Calculated properties

ZnSe, point defect Ti_Zn, charge +2, atom: Se with 1 Ti at 2.42 Å and 3 Zn at 2.57 to 2.58 Å, 2.4 Å from the defect / r²SCAN ΔSCF (remark: such values missed their lab check, which had only other elements) / core-level Se 3d binding-energy shift (relative to the perfect crystal) 0.94 eV / initial-state part of the Se 3d shift (relative to the perfect crystal) 1.09 eV / final-state (screening) part of the Se 3d shift (relative to the perfect crystal) -0.15 eV
SiH3Cl(ads) → SiH3(ads) + Cl(ads) on Si-terminated tetragonal WSi2(112), N(CH3)2-precovered at 4.0 nm⁻², in-plane cell area 1.24 nm² / optB88-vdW//rev-vdW-DF2 (remark: not checked against measurements) / reaction energy (each species adsorbed separately) -0.80 eV
(111) surface of TiN with a full NH overlayer where the next nitrogen layer would lie, C atom (in C2H6Ga; bonded to 3 H and Ga; one of 2 alike) of the adsorbed product of the step N-H* + GaMe3 → N-GaMe2* + CH4, θ = 1.08 nm⁻² / PBEsol ΔSCF on r²SCAN+rVV10 geometries (remark: not checked against measurements; an idealized termination; the product may have lower forms; the hole is probably overscreened in this small cell) / core-level C 1s binding-energy shift (relative to C bonded to 3 H and Ga in gaseous GaMe3, after adding the adsorbate-free surface's work function) -2.66 eV
cleavage of hydrogen from surface-bound HCN, with CN and H both staying adsorbed, on NiAl(100) terminated by aluminum / RPBE//rev-vdW-DF2 (remark: not checked against measurements) / reaction energy (each species adsorbed separately) 0.28 eV
α-cristobalite SiO2(101) with 4.9 single silanols per nm², band of the symmetric Si-C stretch of CH3 bonded to Si (mixed with the symmetric Si-O stretch of O bonded to two Si; one mode per cell) at the reacting site before the step O-SiMe3* + InMe3 → O-InMe2* + SiMe4 (earlier: SiMe3(NMe2) binds at O-H and loses NMe2 as HNMe2), 1.6 nm² cell / r²SCAN+rVV10 / mean length of the stretching bonds 1.860 Å / Cartesian force constant between the bond's two atoms (along the bond) 15.3 eV/Å²
clean Ru(0001), C atom (bonded to H and 2 C) of intact adsorbed Pt(MeCp)Me3, θ = 0.99 nm⁻² / r²SCAN ΔSCF on r²SCAN+rVV10 geometries (remark: its lab check passed, but had no case like this; partly dissociated, with a bond stretched by over 18%; at best metastable, as a reacted form is lower) / core-level C 1s binding energy (from the Fermi level, calibrated to one measured line) 283.55 eV
clean (-111) facet of m-HfO2, band of the Si-O stretch of O bonded to two Hf and Si (mixed with the skeletal bend at Si bonded to three C and O; one mode per cell) at the reacting site after the step SiMe3Cl → SiMe3* + Cl*, in-plane cell area of 1.3 nm² / PBEsol (remark: not checked against measurements; the product may have lower forms; rough, from few k-points) / infrared intensity (per cell, summed over both in-plane directions) 48 km/mol
aqueous cleavage of the Si-O bond of Si(OSi(OH)3)F2-OSi(OH)3 (a cluster model of SiO2) by water (helped by H3PO4), 3 added explicit waters, c(etchant) = 1 mol/L, along the associative path / LC-ωPBE-D3(BJ)/SMD//B3LYP-D4 (remark: this method missed its lab check) / Gibbs energy barrier at 25 °C (largest rise from the reactants or any minimum reached first) 49.3 kJ/mol / log10 of the Eyring rate per bond in s⁻¹ (25 °C, 1 mol/L of etchant) 4.2
a-InGaZnO (In:Ga:Zn = 3:1:2), Ga atom (with a share of the trapped electrons; neighbours O at 1.88, 1.90 and 1.93 Å; nearest metal Zn at 2.41 Å; 2.97 Å from the defect) at interstitial H (charge -1; as a hydroxyl; nearest metals Ga at 2.3 Å, In at 2.6 Å, In at 2.8 Å, In at 2.8 Å and Ga at 3.0 Å) / HSE06 ΔSCF on r²SCAN geometries (remark: not checked against measurements; a learned potential made the glass; it may ionize in a larger cell; metals trap two of the electrons, and in HSE06 such forms are almost never as stable as charge +1; without the cell's charged background, about 0.2 eV higher per unit of positive charge) / core-level Ga 2p binding-energy shift (relative to its element's mean in the defect-free film) -0.88 eV
ferroelectric LiTaO3, point defect Cu_Ta / r2SCAN / distance from the Cu atom to its nearest neighbour, O (charge +3) 1.80 Å / displacement of the Cu atom from the lattice site (charge +3) 0.68 Å / distance from the Cu atom to its nearest neighbour, O (charge +2) 1.85 Å / displacement of the Cu atom from the lattice site (charge +2) 0.53 Å / distance from the Cu atom to its nearest neighbour, O (charge -3) 1.99 Å / displacement of the Cu atom from the lattice site (charge -3) 0.08 Å
amorphous indium gallium oxide with an atomic In:Ga ratio of 1:2, O atom (bonded to 2 In and 1 Ga; 3.97 Å from the defect) at interstitial H (charge +1; as a hydroxyl; nearest metals Ga at 2.5 Å, In at 2.6 Å, Ga at 2.6 Å, In at 2.7 Å and In at 2.9 Å) / r2SCAN (remark: such values missed their lab check; a learned potential made the glass) / quadrupole coupling C_Q of ¹⁷O 3.53 MHz / field-gradient asymmetry η 0.74
shorted capacitor of tetragonal (P4mm) BaTiO3 (001) on SrO-ended SrRuO3(001) and under TiN(001), 17 cation planes thick, ending in TiO2, cubic perovskite SrRuO3 and rock-salt TiN strained to fit the film, abrupt single-domain model, polarized away from the top interface, reached by spontaneous reversal from the opposite polarity, at the interface that the polarization points away from / r²SCAN+rVV10 (remark: not checked against measurements; the top electrode is strained by up to 6.1%) / distance from the film's outermost cations to the electrode's first plane 2.22 Å / buckling of the electrode's first plane 0.22 Å / Bader charge of the nearer half of the electrode 2.46 e/nm² / mean Bader charge of the film's outermost O -1.28 e / greatest height of the film's O beyond its outermost cations 0.18 Å
borosilicate glass with four B to 15 Si (modelled as Si30B8O72), one HF molecule, at one cell's bottleneck, in a ring of 8 Si and 8 O atoms, centred 1.85 Å from the nearest atom of the undisturbed glass, closest contact H to O 1.63 Å / PBE0-D3(BJ) on r²SCAN+rVV10 geometries (remark: not checked against measurements; the glass is a bond-switching model) / barrier to permeation (highest point of the easiest path through the glass, relative to the free gas) 0.09 eV / barrier to diffusion (highest point of the easiest path through the glass, relative to the lowest site) 0.55 eV
Ge dangling bond with three Ge back-bonds in the presence of added NH2, near the GeO2/Ge(001) interface, 1.4 Å deep in Ge, measured from interface 2 / HSE06 (remark: one site in one model; shallow levels aren't counted; a lower structure may be missing; the passivant also bonds to other atoms; its depth differs with its charge) / stable charge across the gap of Ge 0.00 e
Ga dangling bond back-bonded to three N atoms near the interface of SiO2 on the polar faces of Al0.25Ga0.75N, 0.6 Å into the Al0.25Ga0.75N from interface 1, the metal face, (0001), of Al0.25Ga0.75N against SiO2, total charge 0, reaction: among the atoms of Ga-H + NH3, a step that breaks Ga-H, Ga-O and N-H and forms Al-N, Al-H, Ga-O and H-H / RPBE (remark: one path at one site in one model; a more direct path may be much lower; the H2 is bound to the site; not checked against measurements) / forward barrier 1.82 eV / reverse barrier 0.92 eV
amorphous gallium zinc oxide with an atomic Ga:Zn ratio of 1:5, O atom (bonded to 2 Ga and 1 Zn; 2.98 Å from the defect) at an O vacancy holding one H (charge +1; as H on metal; the missing O was bonded to 1 Ga and 3 Zn; nearest metals Ga at 1.8 Å, Zn at 2.0 Å, Zn at 2.5 Å, Zn at 2.7 Å and Ga at 3.2 Å) / r2SCAN (remark: such values missed their lab check; a learned potential made the glass) / quadrupole coupling C_Q of ¹⁷O 4.95 MHz / field-gradient asymmetry η 0.52
InP, (Vac_P + Be_In) complex, charge +2, atom: P with 1 Be at 2.14 Å and 3 In at 2.57 to 2.59 Å, 2.1 Å from the defect / PBEsol ΔSCF on r²SCAN geometries (remark: such values missed their lab check, which had only other elements; one k-point can split like atoms by about 0.3 eV) / core-level P 2p binding-energy shift (relative to the perfect crystal) 0.34 eV
C [Fd-3m], point defect Zn_C, charge 0, spin 1, about C2v symmetry, nucleus: C with 4 C at 1.54 to 1.55 Å, 2.53 Å from the atom with the most spin, mean of 2 alike / r²SCAN on HSE06 geometries / net spin on the atom (in its Voronoi cell) 0.012 electrons
a regular Si-Si bond with added H and OH near the interface of SiO2 on Si(001) (model 3), 1.6 Å into the Si from interface 1 / HSE06 (remark: one site in one model; its depth differs with its charge) / net spin moment (charge state +2) 0.00 μB
pristine (-111) facet of m-ZrO2, S atom (bonded to 6 F) of intact adsorbed SF6, θ = 0.75 nm⁻² / HSE06 ΔSCF on r²SCAN+rVV10 geometries (remark: its lab check passed, but had no case like this; less sure, as electrons probably drifted into a level that the hole pulls down; functionals disagree widely) / core-level S 2p3/2 binding energy (from the vacuum level of the adsorbate-free surface, calibrated to one measured line) 179.38 eV
a CuInP2S6-type monolayer of CuLaP2S6, relaxed from a polar start, dipole pointing down / HSE06 on r²SCAN+rVV10 geometries (remark: not checked against measurements; another form is lower than the polar one) / calculated band gap 3.08 eV
amorphous gallium zinc oxide with an atomic Ga:Zn ratio of 5:1, Ga atom (bonded to 5 O; 3.08 Å from the defect) at an O vacancy holding one H (charge +1; as H on metal; the missing O was bonded to 3 Ga; nearest metals Ga at 1.7 Å, Ga at 2.7 Å, Ga at 2.8 Å, Ga at 3.1 Å and Ga at 3.4 Å) / LAK on r²SCAN geometries (remark: such values missed their lab check; a learned potential made the glass) / quadrupole coupling C_Q of ⁷¹Ga 16.3 MHz
ZrB2 [P6/mmm], Sb_i migration / r2SCAN / Bader charge of Sb (in the lowest state) -0.75 e / magnetic moment of Sb (in the lowest state) 0 μB / relaxation volume (in the lowest state) 33.2 Å³ / shortest Sb-B distance (in the lowest state) 2.14 Å / shortest Sb-Zr distance (in the lowest state) 2.68 Å
the reaction CHCHCCHO* → CHCHCCH* + O* on Ir(100) / harmonic transition-state theory on optB88-vdW//rev-vdW-DF2 (remark: the same calculation in rev-vdW-DF2 missed its lab check on barriers; the barrier may be too low, as DFT didn't follow the whole path) / log10 of the forward rate constant in s⁻¹ (200 °C) 2.3 / log10 of the forward rate constant in s⁻¹ (300 °C) 4.2 / log10 of the forward rate constant in s⁻¹ (400 °C) 5.6 / log10 of the backward rate constant in s⁻¹ (300 °C, per site at unit coverages) 3.5
metathesis reaction Al(C2H5)(CH3)Cl + Zn(C2H5)2 → Al(C2H5)2Cl + Zn(C2H5)(CH3) in the gas phase / transition-state theory with Eckart tunneling on ωB97M-V//ωB97X-D3(BJ) (remark: not checked against measurements; overstated, as the saddle lies below the reactants) / log10 of the reaction probability per collision (100 °C, high-pressure limit) -0.3 / log10 of the reaction probability per collision (200 °C, high-pressure limit) -1.2 / log10 of the reaction probability per collision (300 °C, high-pressure limit) -2.1 / log10 of the reaction probability per collision (400 °C, high-pressure limit) -2.7
IrSi [Pnma], free-standing 1.66 nm thick (101) film, 24 atomic layers, both faces Ir-terminated and cut 0.21 Å above the next Si layer / r2SCAN (remark: this method missed its lab check on elements' work functions; magnetic here, unlike the bulk, perhaps spuriously) / work function 4.64 eV
H interstitial in an amorphous Sn-Zn mixed oxide (Sn:Zn = 1:2 by moles of metal), structure 5, 154 atoms per cell, E_F = E_C, μ = ½E(H2) / HSE06 (relaxed in HSE06) (remark: a learned potential made the glass; not checked against measurements) / formation energy at the most stable site (charge +1) -1.00 eV / formation energy at the most stable site (charge -1, counting only the hydride at -1) 0.40 eV
corundum (Al2O3), point defect Mn_i, orientation-averaged, defect charge +3, spin moment 2 μ_B, concentration 1·10²⁰ cm⁻³, neglecting scattering by free electrons and holes / r²SCAN + T-matrix and Boltzmann transport (remark: this method missed its lab check on dopants that give free carriers; the defect's scattering is probably a little low; leaves out scattering by the defect's spin or reorientation) / lattice thermal conductivity at 300 K (free paths limited by boundaries to 20 nm) 9.99 W/(m K) / lattice thermal conductivity at 300 K (free paths limited by boundaries to 100 nm) 15.7 W/(m K) / lattice thermal conductivity at 300 K (free paths limited by boundaries to 1000 nm) 23.3 W/(m K)
bare (100)-oriented TiC surface, ordered monolayer of the thiol C8H18S (R-SH → RS* + ½ H2, R = octyl), surface density 3.57 molecules per nm², 1 in each cell / rev-vdW-DF2 / number of gauche bonds in the tails 0 per cell / mean number of bonds to the surface 3 per molecule / bond length from the molecule's S to the surface's C 1.81 Å / mean bond length from the molecule's S to the surface's Ti 2.53 Å
gaseous SbCl2(NEt2), name: dichloro(diethylamido)antimony / G0W0@ωB97X-D3(BJ)//ωB97X-D3(BJ) / binding energy of occupied level 1 (counted from the highest, with levels of like energy grouped) 8.9 eV
CH3CH2CH2N(CH3)CH3* → CH3CHCH2N(CH3)CH3* + H* on the Ni/Si-terminated NiSi(010) surface (lattice parameters b < a < c) / optB88-vdW//rev-vdW-DF2 (remark: the same calculation in rev-vdW-DF2 missed its lab check) / activation barrier from the adsorbed reactant 1.04 eV / energy of the transition state relative to the gas-phase reactant -0.30 eV
Pd in place of one Rh atom 4.5 Å below the stepped Rh(211) surface / BEEF-vdW on rescaled rev-vdW-DF2 geometries (remark: the same calculation in rev-vdW-DF2 missed its lab check on pure metals) / substitution energy (Pd taken from solid Pd, Rh returned to solid Rh) 0.32 eV